Computed values

## monoclinic hafnium oxide (#14), La_Hf–F_O center, most stable configuration of each charge state
hybrid DFT (HSE06) results
remark: its two charges lie on unlike sites or axes; not checked against measurements
(1+/0) thermodynamic transition level above the valence band edge: 0.53 eV
d(ET − EV)/dp, +1/0 level: 4 meV/GPa
∂(E_CBM − ε(+1/0))/∂P: -3 meV/GPa